Within r²SCAN, cubic Cd4 Ni1 (Im3̄m) is found to have a compression modulus of 66 GPa.